First-principles data

We ran r²SCAN + T-matrix and Boltzmann transport on Fe on Si's site in 4H-SiC (P63mc) (4H polytype, hexagonal (h) Si site, charge +2, 2 unpaired electrons, no free-carrier scattering, 1e20 defects/cm³, averaged over directions) (remark: this method missed its lab check on dopants that give free carriers; the defect's scattering is probably a little low; leaves out scattering by the defect's spin or reorientation) and found that its drop in κ_lat at T = 300 K is 46 % and its defect contribution to the thermal resistivity at 300 K is 2.0 m K/kW.